Computed values

According to r2SCAN+rVV10, Sc/Nb-substituted SrZrO3 in the perovskite structure (1 Zr-site Sc and 1 Zr-site Nb per 8 f.u.) (lowest-energy configuration in the search, zero-stress geometry, symmetry P-1) (remark: not checked against measurements) has a mean bond length of Sc of 2.103 Å, a shortest bond of Sc of 2.080 Å, an effective coordination number of Sc of 5.9, a largest displacement of Sc from its ideal site of 0.00 Å and a largest displacement of O from its ideal site of 0.49 Å.